First-principles data

| crystal | space group | case | functional | remark | result |
|---|---|---|---|---|---|
| NiSb4U2 | P-4m2, #115 | - | r2SCAN | - | heat of formation -0.60 eV per atom |
| Mg2Cd3Se5 | I-4m2 | - | r²SCAN+rVV10 | - | net spin moment 0.00 μB/atom |
| BiIn2Te | I41/amd, #141 | - | r²SCAN+rVV10 | - | elongation of the Wulff shape 1; flatness of the crystal's equilibrium form 1.06; weighted surface energy of the Wulff shape 0.46 J/m2; 5 nm particle formation energy -0.097 eV per atom; sphericity of the equilibrium crystal shape 0.90; proportion of the equilibrium crystal habit covered by {001} faces 28.9 % |
| Ca2Pd3Ge | R-3m | (10-11) surface | r²SCAN+rVV10 | - | work function Φ 2.91 eV |
| Li15Sn4 | I-43d | (110) surface | r2SCAN | on the second side of (110), with the saddle 0.94 eV below the gas | ΔE‡_diss from H2O(g) (r²SCAN) 0.00 eV |
| SrMg4In8 | I4/mmm | - | r2SCAN | - | shear elastic modulus 14 GPa; Young's modulus 37 GPa |
| tetragonal Mo2B | I4/mcm | (112) surface | r2SCAN | - | work function Φ 3.87 eV |
| Ga11Se30Ti | P1, #1 | - | r²SCAN+rVV10 | - | D_calc 5.01 g/cm³; energy relative to competing phases 54 meV atom⁻¹; cohesive energy 3.33 eV per atom |